* M-phase (P21/c) HfO2 (-111) film with 6 layers of metal ions and vacuum on both sides, bare slab, 1 Ca_Hf + 1 V_O per 44 Å² cell, Ca in the 2nd cation layer: PBEsol on r2SCAN+rVV10 geometries (remark: the same calculation in r2SCAN+rVV10 missed its lab check; includes a move of the O vacancy to the surface) ΔE_seg(Ca) relative to the middle of the film, < 0 if favorable -0.913 eV per Ca
* M-phase (P21/c) ZrO2 (-111) film with 6 layers of metal ions and vacuum on both sides, clean surfaces, 1 Ca substituting for Zr and 1 O vacancy per 44 Å² cell, dopants in the surface cation layer: PBEsol on r2SCAN+rVV10 geometries (remark: the same calculation in r2SCAN+rVV10 missed its lab check) ΔE_seg(Ca) relative to the middle of the film, < 0 if favorable -1.933 eV per Ca